orthorhombic ordered Hf₀.₅Zr₀.₅O₂ in Cmmm was studied in PBE0, where its formation energy from the elements equals -3.59 eV per atom.
tetragonal intermetallic HfRu₂Ir₂Ga₃ in P4̄m2 was studied in r2SCAN+rVV10, where its formation energy from the elements equals -0.68 eV per atom.